Computed values

Crystal	Case	Theory	Remark	C_Q(⁶⁷Zn) [MHz]
amorphous In-Ga-Zn oxide (In:Ga:Zn = 2:1:3)	Zn atom (bonded to 4 O; 2.99 Å from the defect) at an O vacancy holding one H (charge -1; as H on metal; the missing O was bonded to 2 In, 1 Ga and 1 Zn; nearest metals In at 1.8 Å, In at 2.2 Å, Ga at 2.4 Å, Zn at 2.8 Å and Zn at 3.4 Å)	HSE06 on r2SCAN geometries	such values missed their lab check; a learned potential made the glass; it may ionize in a larger cell; metals trap two of the electrons, and in HSE06 such forms are almost never as stable as charge +1; includes a lasting rearrangement of the glass	24.3
amorphous InZnO_x (In/Zn = 1/5)	Zn atom (bonded to 4 O; 2.39 Å from the defect) at interstitial H (charge +1; as a hydroxyl; nearest metals Zn at 2.4 Å, Zn at 2.5 Å, Zn at 2.5 Å, Zn at 2.6 Å and In at 2.7 Å)	HSE06 on r2SCAN geometries	such values missed their lab check; a learned potential made the glass; the sign means little, as η is near 1	19.0
amorphous In-Ga-Zn oxide (In:Ga:Zn = 1:2:1)	Zn atom (bonded to 4 O; to 5 O without the defect; 2.38 Å from the defect) at interstitial H (charge -1; as a hydroxyl; nearest metals Zn at 2.3 Å, Zn at 2.4 Å, Ga at 2.6 Å, Zn at 2.8 Å and Ga at 3.1 Å)	HSE06 on r2SCAN geometries	such values missed their lab check; a learned potential made the glass; metals trap two of the electrons, and in HSE06 such forms are almost never as stable as charge +1; the sign means little, as η is near 1	-17.8
amorphous Ga-Zn oxide (Ga:Zn = 1:2)	Zn atom (bonded to 4 O; 3.81 Å from the defect) at an O vacancy (charge +2; the missing O was bonded to 1 Ga and 2 Zn; nearest metals Zn at 1.7 Å, Ga at 2.6 Å, Zn at 3.1 Å, Zn at 3.2 Å and Ga at 3.3 Å)	HSE06 on r2SCAN geometries	such values missed their lab check; a learned potential made the glass	27.6